DFT results

| crystal | case | method | remark | result |
|---|---|---|---|---|
| gallium mononitride | nearest-neighbor $\mathrm{P_{N}}$–$\mathrm{H_{i}}$ pair, charge +1, Cs symmetry | HSE06 at r²SCAN's lattice | the structure may be metastable in r2SCAN | H–N bond length at the defect 1.018 Å |
| aluminium nitride | nearest-neighbor $\mathrm{Li_{Al}}$–$\mathrm{H_{i}}$ pair, charge 0, Cs but nearly C3v symmetry | PBEsol at r²SCAN's lattice | - | H–N bond length at the defect 1.027 Å; d(H···N) from the defect H to the closest acceptor it faces 2.533 Å; Li–H bond length at the defect 1.824 Å |
| β-trisilicon tetranitride | nearest-neighbor $\mathrm{C_{Si}}$–$\mathrm{H_{i}}$ pair, charge +1, C1 symmetry | RPBE at r²SCAN's lattice | - | H–N bond length at the defect 1.014 Å; d(H···N) from the defect H to the closest acceptor it faces 1.994 Å; ⟨d(C–N)⟩ over 3 N neighbors of the defect C 1.398 Å |